r2SCAN + spin-orbit coupling predicts that C10H8Cl2MnN2 in Pban, No. 50 has an orbital moment μ_L of Mn for spins parallel to the a axis of 0.004 Bohr magnetons and an orbital magnetic moment of manganese with spins along the b axis of 0.003 Bohr magnetons.